First-principles data

Task: estimate the HSE06 result for a neutral Cs monovacancy (V_Cs) in CsGdS₂ (R3̄m) (28-atom cell, μi = μi(pure element)) (remark: doubtful: it includes the strain energy of another functional's geometry).
Answer: energy of formation 3.39 eV